| Formula | Symmetry | Functional | Electronic density of states near the Fermi level (within about 0.2 eV) [states/eV per atom] | Spin polarisation in the vicinity of the Fermi level [%] | Highest spin magnetic moment among all atomic sites [μB] |
|---|---|---|---|---|---|
| TiCo4Al3 | I4/mmm | MGGAC | 0.491 | 60.39 | 0.599 |